Calculated properties

| formula | theory | remark | stretched Co-C bond length in the TS geometry (bond breaking) [Å] | magnitude of the TS imaginary frequency with the slab atoms held fixed [cm-1] | net charge on the adsorbate at the saddle point (Bader partitioning) [e] | zero-point energy contribution to the forward activation barrier [eV] |
|---|---|---|---|---|---|---|
| reaction CoCp(CO)* → Co(CO)* + (Cp)* on Al/Co-terminated CoAl(110) | rev-vdW-DF2 | DFT didn't follow the whole path | 3.09 | 73 | -1.70 | -0.11 |